MgPd5 [Cmmm], +2.4% biaxial strain in the (001) plane by PET-MAD-S 1.6 (machine-learned potential) → energy relative to the unstrained cell 4.691 meV/atom, mean in-plane stress, positive in tension 1.910 GPa
CdZn5S4Te2 [Cm] by r2SCAN → formation energy -0.8 eV per atom
CuGeSbTe [R3m] by r2SCAN (remark: without LO-TO splitting) → highest zone-center phonon 237 cm⁻¹
AsIMgZn [R-3m] by r2SCAN+D3(BJ) → formation energy -0.8 eV per atom
NiO2Pd [R-3m] by r2SCAN (remark: without LO-TO splitting) → highest zone-center phonon 628 cm⁻¹
Ba2LaAsO6 [Fm-3m] by PBEsol (remark: without LO-TO splitting) → highest zone-center phonon 728 cm⁻¹
Na2HfSeO6 [R-3], on the lattice of Na2HfTeO6 by HISS+SOC → computed band gap 4.4 eV
S2Se6Te2Ti5 [P3m1] by rVV10 → bulk modulus 36 GPa